DFT results

With PBEsol, we obtain for MgZn5Se2Te4 in P3m1, trigonal an elastic constant C13 of 29.81 GPa, an elastic constant C33 of 96.08 GPa, an elastic constant C44 of 17.11 GPa, a VRH Poisson's ratio of 0.315, a vL (polycrystal) of 3.891 km/s and a transverse acoustic velocity vT in polycrystalline form of 2.023 km/s.